Simulation summary

Cd3Hg3Se2Te4 [P1, #1], I dopant on a Se site (I_Se) (site 1 of 2), substituted fraction x = 1/4
functional: DFT (r2SCAN)
substitutional energy: 0.56 eV